First-principles data

formula	symmetry	system	theory	nearest-neighbour Co–As distance, charge state +2 [Å]	nearest-neighbour Co–Al distance, charge state +1 [Å]	nearest-neighbour Co–As distance, charge state 0 [Å]
cubic Al3As4In	P-43m	Co interstitial defect, an ordered alloy	r2SCAN meta-GGA	2.44	2.54	2.35